First-principles data

Compound, Symmetry, System, Functional, Remark, Enthalpy relative to the rutile phase [meV/atom]
ZnF2, Pnma, at 2.5 GPa, GGA-PBE, doubtful: it includes the strain energy of another functional's geometry, 101.1